[r²SCAN] orthorhombic Ca₂In₃Sn₃ in Pmmm, no. 47: modulus of elasticity in shear = 15 GPa, E = 41 GPa
[r²SCAN+rVV10] WTeO6 in P21/c: formation energy from the elements = -1.67 eV atom⁻¹
[HSE] Na2NiVF7 in Imma: total magnetic moment per atom = 0.00 μ_B/atom
[the study of doping limits (r²SCAN, against HSE06's band edges)] grossite (calcium dialuminate): n-type Fermi-level limit below E_C = -0.37 eV, p-type doping limit relative to the valence band maximum = 1.04 eV
[HSE] triclinic AgSn₈W₇O₃₂ in P1, no. 1: theoretical band gap E_g = 1.19 eV
[r²SCAN] orthorhombic YNiSn in Pnma, no. 62: formation energy from the elements = -0.71 eV atom⁻¹
[r²SCAN] tetragonal Sc₂HfN₃ in I4/mmm, no. 139: density ρ = 7.54 g/cm3, decomposition energy ΔE_d (compound minus competing phases) = 7 meV atom⁻¹, E_coh per atom = 6.95 eV atom⁻¹, electronic density of states at the Fermi level N(E_F) = 0.17 per eV per atom
[r²SCAN] monoclinic Hf₁₂Sn₃IrO₃₂ in C2, no. 5: density ρ = 9.15 g/cm3, decomposition energy ΔE_d (compound minus competing phases) = 59 meV atom⁻¹, E_coh per atom = 7.04 eV atom⁻¹
[r²SCAN+rVV10] tetragonal TlNiS in P4/nmm, no. 129: density ρ = 8.42 g/cm3, decomposition energy ΔE_d (compound minus competing phases) = 101 meV atom⁻¹, E_coh per atom = 3.75 eV atom⁻¹, electronic density of states at the Fermi level N(E_F) = 0.75 per eV per atom
[r²SCAN] hexagonal ThNi₂Al₃ in P6/mmm, no. 191, (202̄1) face, spin-paired calculation: surface energy = 1.78 J/m^2
[r²SCAN] TmPt3Ga2 in P63/mmc, (0001) surface: surface energy = 1.35 J/m^2
[r²SCAN, against HSE06's band edges] orthorhombic ordered MgGe₀.₅Si₀.₅N₂ in Pmn2₁, no. 31, point defect Naᵢ: donor depth below E_c = 0.39 eV, min(E_T − E_V, E_C − E_T) for the deepest defect level = 0.39 eV
[r²SCAN] tetragonal YCoPO in P4/nmm, no. 129 (remark: the magnetic order is undecided): maximum on-site magnetic moment = 0.59 Bohr magnetons, saturation magnetization = 0.11 T, magnitude of the spin polarization at the Fermi level = 36 %, magnetic energy difference ΔE = E_other − E_FM (lowest-energy other order) = 0.0 meV per magnetic atom
[r²SCAN] triclinic Ag₁₆Cu₈AuP₇Se₃₂ in P1, no. 1: formation energy from the elements = -0.14 eV atom⁻¹
[r²SCAN+rVV10] triclinic InI₂Br in P1, no. 1, (001) face: surface energy = 0.10 J/m^2
[r²SCAN] tetragonal Pt₅SnP in P4/mmm, no. 123: formation energy from the elements = -0.41 eV atom⁻¹
[r²SCAN] hexagonal SmAgSi in P6̄2m, no. 189: density ρ = 7.57 g/cm3, decomposition energy ΔE_d (compound minus competing phases) = -18 meV atom⁻¹, electronic density of states at the Fermi level N(E_F) = 0.13 per eV per atom
[r²SCAN] Y4PtO4(PO4)3 in P1: volume per atom = 11.8 Å³ per atom
[r²SCAN] monoclinic trivanadium tetrasulfide in C2/m, no. 12: compression modulus = 84 GPa
[HSE] monoclinic GaV₃O₈ in Cm, no. 8: maximum on-site magnetic moment = 0.70 Bohr magnetons, saturation magnetization = 0.00 T, magnetic energy difference ΔE = E_other − E_FM (lowest-energy other order) = -19 meV per magnetic atom
[HSEsol] In24Al7SbP32 in P-43m: total magnetic moment per atom = 0.00 μ_B/atom
[r²SCAN+rVV10] NaScTiO4 in Pmc21: volume per atom = 10.9 Å³ per atom
[GW (G₀W₀@r²SCAN)] α-Ga4GeO8 in C2/m, start: r²SCAN: theoretical band gap E_g = 4.99 eV
[rev-vdW-DF2] Ga2SeS in P3m1: density ρ = 3.80 g/cm3, decomposition energy ΔE_d (compound minus competing phases) = 164 meV atom⁻¹
[r²SCAN+rVV10] orthorhombic Ba₂La₂Se₅ in Cmce, no. 64: formation energy from the elements = -2.38 eV atom⁻¹
[r²SCAN+rVV10] K5CuAs2 in P63/mmc, (0001) surface: ionization potential = 1.81 eV
[r²SCAN+U] gamma-Fe₂WO₆: total magnetic moment per atom = 0.00 μ_B/atom
[a fit to the RPA's screening (on r²SCAN's bands)] Be2Si2SbP3 in C2: screening wave vector = 1.26 Å⁻¹
[r²SCAN, against HSE06's band edges] Be2SnSiAs4 in I-4, V on Si's site: energy of the defect's acceptor level (E_VBM = 0) = 0.28 eV, min(E_T − E_V, E_C − E_T) for the deepest defect level = 0.28 eV, defect luminescence band maximum = 0.91 eV, defect capture barrier E_b (classical) = 1.65 eV
[r²SCAN] orthorhombic Bi₂ZrO₅ in Pnma, no. 62, (010) face: surface energy = 0.58 J/m^2
[r²SCAN] tetragonal Ti₆In₂N in P4/mmm, no. 123: formation energy from the elements = -0.63 eV atom⁻¹
[HSE] Bi2WO6 in Aea2: theoretical band gap E_g = 3.55 eV